| Crystal | Theory | Remark | Harmonic lattice specific heat CV at 100 K [J g⁻¹ K⁻¹] | Harmonic lattice specific heat CV at 150 K [J g⁻¹ K⁻¹] | Harmonic lattice specific heat CV at 200 K [J g⁻¹ K⁻¹] | Harmonic lattice specific heat CV at 250 K [J g⁻¹ K⁻¹] | Harmonic lattice specific heat CV at 300 K [J g⁻¹ K⁻¹] | Harmonic lattice specific heat CV at 400 K [J g⁻¹ K⁻¹] |
|---|---|---|---|---|---|---|---|---|
| amorphous SiB₀.₇₀₇N₀.₇₃₂ (density 2.800 g/cm³) | r2SCAN+rVV10 | a learned potential made the glass | 0.219 | 0.391 | 0.544 | 0.674 | 0.780 | 0.937 |